First-principles data

When an O atom (bonded to 1 Ga and 3 Zn; 3.76 Å from the defect) at interstitial H (charge -1; as a hydroxyl; nearest metals In at 2.5 Å, In at 2.5 Å, In at 2.7 Å, Zn at 2.8 Å and Zn at 2.8 Å) in amorphous InGaZnO$_4$ generated with a cooling rate of 3 K/ps is calculated with HSE06 on r2SCAN geometries (remark: such values missed their lab check; a learned potential made the glass; it may ionize in a larger cell; metals trap two of the electrons, and in HSE06 such forms are almost never as stable as charge +1; includes a lasting rearrangement of the glass), the ¹⁷O quadrupolar coupling constant C_Q is 2.60 MHz.